At the r²SCAN level, the (001) surface plane of CuGe₂As₃ (space group Cc) shows an energy of hydrogen adsorption with the regularized-restored SCAN (r²SCAN) functional of -0.56 eV, a CH₃ adsorption energy (r2SCAN) of -0.11 eV and a difference in adsorption energy (H minus CH₃) at the r2SCAN level of -0.45 eV.
According to r²SCAN, Ga₂Sc₆O (space group Fm3̄m) has an elongation of the equilibrium crystal habit of 1, a flatness of the equilibrium crystal habit of 1, a percentage area of the main crystallographic form in the equilibrium habit of 42 %, an average surface energy γ_avg of the Wulff particle of 1.24 J m⁻², a nanoparticle formation energy (size 5 nm) of -0.864 eV/atom and a sphericity of the Wulff shape of 0.96.
At the HSE level, KP₃O₈ (space group P3̄) shows a calculated minimum direct energy gap of 7.42 eV.
According to r²SCAN, TiScN₂ (space group P4/mmm) has a G of 193 GPa and a Young's modulus (Y) of 461 GPa.
According to r²SCAN, V₇RuAg₈F₄₈ (space group R3̄) has a G of 8 GPa and a Young's modulus (Y) of 20 GPa.
According to r²SCAN, CuHf₃₆Si₁₇C₁₈ (space group P6̄m2) has a volume per atom of 15 Å³/atom.
At the r²SCAN+rVV10 level, chalcopyrite BeSiAs2 (space group I-42d) shows a calculated minimum direct energy gap of 1.28 eV.
At the HSE06 with spin-orbit coupling where it matters, at 300 K level, GaNd₃O₆ (space group Cmc2₁) (remark: without spin-orbit coupling) shows an n-type DOS effective mass m_d* at the HSE06 level of 0.47 m_0.
At the r²SCAN level, the (110) surface plane of AlCrFe₂ (space group Fm3̄m) shows an energy of oxygen adsorption with the regularized-restored SCAN (r²SCAN) functional of -1.49 eV, an energy of nitrogen adsorption with the regularized-restored SCAN (r²SCAN) functional of -1.85 eV and a r2SCAN adsorption energy of N relative to that of O of -0.354 eV.
According to r²SCAN, Li24Nb7WO28 (space group P1) has a total magnetic moment per atom of 0.0 Bohr magnetons per atom.
At the r²SCAN level, Hf₅C₄N (space group Immm) (remark: 99% if the elements aren't told apart) shows a percentage area of the main crystallographic form in the equilibrium habit of 66 %.
At the HSE level, TiRa₄As₄ (space group P4̄3n) shows a calculated bandgap energy of 1.6 eV.